Computed values

| Crystal | Case | Method | Remark | Result |
|---|---|---|---|---|
| CH3CH2C(ads) → CH3CHC(ads) + H(ads) on Al-terminated RuAl(100) | - | harmonic transition-state theory on r²SCAN+rVV10//rev-vdW-DF2 | the same calculation in rev-vdW-DF2 missed its lab check on barriers | log10 k_f(200 °C) in s⁻¹ 7.2; log10 k_f(300 °C) in s⁻¹ 8.2; log10 k_f(400 °C) in s⁻¹ 8.9; log10 k_b (s⁻¹ per site, unit coverages) at 300 °C 8.3 |
| TiBr4* + AlI2* → AlBrI2* + TiBr3* step on the (110) surface of Al3Ti with Al termination | - | harmonic transition-state theory on r²SCAN+rVV10//rev-vdW-DF2 | the same calculation in rev-vdW-DF2 missed its lab check on barriers; may include the slab's own magnetism; the program warned about an electronic state; further bonds break past the saddle | lg(k_f/s⁻¹) at 200 °C, site-normalised, unit coverages 9.8; lg(k_f/s⁻¹) at 300 °C, site-normalised, unit coverages 10.3; lg(k_f/s⁻¹) at 400 °C, site-normalised, unit coverages 10.7; log10 k_b (s⁻¹ per site, unit coverages) at 300 °C 10.6 |
| dissociation of Ru(hfac)(CO)2* into Ru(CO)2* and hfac* on Ru(0001) | hfac: hexafluoroacetylacetonate | harmonic transition-state theory on rev-vdW-DF2 | this method missed its lab check on barriers; the saddle has no imaginary mode on a rigid slab; the barrier may be too low, as DFT didn't follow the whole path | log10 k_f(200 °C) in s⁻¹ 6.4; log10 k_f(300 °C) in s⁻¹ 7.6; log10 k_f(400 °C) in s⁻¹ 8.4; log10 k_b (s⁻¹ per site, unit coverages) at 300 °C 7.7 |
| surface reaction CCHCHCHC(C)O_ads → CCHCHCC(C)O_ads + H_ads on single-crystal Ir(211) | - | harmonic transition-state theory on rev-vdW-DF2 | this method missed its lab check on barriers | log10 k_f(200 °C) in s⁻¹ 5.8; log10 k_f(300 °C) in s⁻¹ 7.1; log10 k_f(400 °C) in s⁻¹ 8.0; log10 k_b (s⁻¹ per site, unit coverages) at 300 °C 4.7 |
| surface reaction Al(CH3CH(CH2)CH3)F2(ads) → Al(CH3CH(CH2)CH3)F(ads) + F(ads) on NiAl(110) with Al/Ni termination | - | harmonic transition-state theory on optB88-vdW//rev-vdW-DF2 | the same calculation in rev-vdW-DF2 missed its lab check on barriers; no saddle was found on the path | log10 k_f(200 °C) in s⁻¹ 6.0; log10 k_f(300 °C) in s⁻¹ 7.5; log10 k_f(400 °C) in s⁻¹ 8.5; log10 k_b (s⁻¹ per site, unit coverages) at 300 °C 13.1; log10 of the reactive uptake coefficient per gas-surface collision at T = 300 °C 0.0 |
| reaction Mo(EtCp)2* + O* → Mo(cyclo[C(CH2CH2)CHCHCHCH])(EtCp)* + OH* on Mo(110) | - | harmonic transition-state theory on r²SCAN+rVV10//rev-vdW-DF2 | the same calculation in rev-vdW-DF2 missed its lab check on barriers | lg(k_f/s⁻¹) at 200 °C, site-normalised, unit coverages -2.8; lg(k_f/s⁻¹) at 300 °C, site-normalised, unit coverages -0.2; lg(k_f/s⁻¹) at 400 °C, site-normalised, unit coverages 1.7; log10 k_b (s⁻¹ per site, unit coverages) at 300 °C 5.4 |
| reaction Pt(cyclo[CCHCHCHCH])(CH3)3* → Pt(CH3)3* + cyclo[CCHCHCHCH]* on Si-terminated PtSi(011) (axes b < a < c) | - | harmonic transition-state theory on r²SCAN+rVV10//rev-vdW-DF2 | the same calculation in rev-vdW-DF2 missed its lab check on barriers | log10 k_f(200 °C) in s⁻¹ 4.3; log10 k_f(300 °C) in s⁻¹ 6.0; log10 k_f(400 °C) in s⁻¹ 7.1; log10 k_b (s⁻¹ per site, unit coverages) at 300 °C -0.4 |
| the reaction H2O* → OH* + H* on Rh(111) precovered with 11.9 O per nm² | 1.01 nm² cell | harmonic transition-state theory on rev-vdW-DF2 | this method missed its lab check on clean surfaces' barriers | log10 k_f(200 °C) in s⁻¹ -1.6; log10 k_f(300 °C) in s⁻¹ 0.9; log10 k_f(400 °C) in s⁻¹ 2.6; log10 k_b (s⁻¹ per site, unit coverages) at 300 °C 12.4; log10 of the probability of reaction per impinging gas molecule at 300 °C, provided the layer does not block it -9.8 |